Calculated properties

We ran DFT (PBE) on SnCuO2 [Pm, monoclinic] and found that its ρ_calc is 6.503 g/cm³, its average distance from each atom to its closest neighbor is 2.037 Å, its lattice parameter along the a axis is 4.598 Å, its unit cell dimension b is 3.353 Å, its cell length c is 10.71 Å and its angle β between the conventional lattice vectors a and c is 96.25 degrees.